DFT results

Q: What does r2SCAN+rVV10 give for the reaction MoCl5 → MoCl4* + Cl* at a full inhibitor layer of acetylacetone (enol) (bound by Hacac → C5H7O2* + ½ H2; 3.4 per nm²) on bare TiN(100) (1.78 nm² cell)?
A: The reacting Mo-Cl distance at the transition state is 2.77 Å and the reacting Cl-Ti distance at the transition state is 2.57 Å.